First-principles data

| Crystal | System | Functional | Remark | Result |
|---|---|---|---|---|
| an O vacancy near the interface of Al2O3 on Al0.25Ga0.75N(0001) | 0.8 Å into the amorphous Al2O3 from interface 1, the Ga face, (0001), of Al0.25Ga0.75N against Al2O3, at a site bonded to 2 Al + 1 Ga | TASK | one site in one model; a nearby site is lower; a lower state of another sort isn't counted; a lower structure may be missing; the same calculation in HSE06 missed its lab check | defect transition level (+2/0) above EV of Al0.25Ga0.75N 1.86 eV |
| dangling bond on an N atom bonded to two Si and one Ga, near Si3N4/polar-Al0.25Ga0.75N interfaces | 1.1 Å into the amorphous Si3N4 from interface 1, the metal face, (0001), of Al0.25Ga0.75N against Si3N4 | TASK | one site in one model; the same calculation in HSE06 missed its lab check | defect transition level (0/-1) above EV of Al0.25Ga0.75N 1.32 eV |